First-principles data

| compound | space group | system | functional | result |
|---|---|---|---|---|
| ZnCu₂SiSeS₃ | Cm | - | r2SCAN+rVV10 | bulk modulus 87 GPa |
| Hf₂YB₆ | P6/mmm | - | PBEsol | V/N 10.3 A^3/atom |
| InNa₅S₄(100) slab | P2₁/m | - | r2SCAN | surface energy 0.35 J/m² |
| zinc-blende MgSe | F-43m | Ga on Mg's site | derived from HSE06, and from the study of a defect (r2SCAN+rVV10, against HSE06's band edges, with one trapped carrier's self-interaction removed) | formation energy of ionized Ga with the Fermi level at the conduction band minimum 1.98 eV |
| Au₅Pd₇ | C2/m | Ne interstitial | r2SCAN | Ne–host binding energy for a single guest atom -4.72 eV; V(host + one Ne atom) − V(host) 22.2 Å3; M_tot(host cell + one Ne atom) − M_tot(host cell) 0.00 μB |
| CeMg2Si2-type Pd₂BaAs₂(113) slab | - | - | r2SCAN | work function 3.54 eV |
| ordered In₀.₅Al₀.₅N | Pna2₁ | Be substituting for In | r2SCAN, against HSE06's band edges | acceptor ionisation energy (EA − EV) 1.12 eV; distance of the deepest charge transition level from the closer band edge 1.12 eV |
| Lu3Ni6Si2 | Im-3m | (310) surface, no spin | r2SCAN | surface energy 2.03 J/m² |
| Be₈CuGe₄Si₃P₁₆ | I4̄ | - | r2SCAN | V/N 17.0 A^3/atom |
| Ni₁₂Mn₃Sb | P4/mmm | - | r2SCAN | shear modulus 92 GPa; E 237 GPa |
| Mn₃W₃B₄ | Amm2 | - | r2SCAN | density 12.29 g/cm³; energy relative to competing phases 13 meV/atom; atomization energy per atom 6.24 eV per atom; density of states at the Fermi energy 0.29 per eV per atom |
| Zr₂Ba₂O₅ | P4/mmm | - | r2SCAN | total magnetic moment per atom 0.00 μ_B/atom |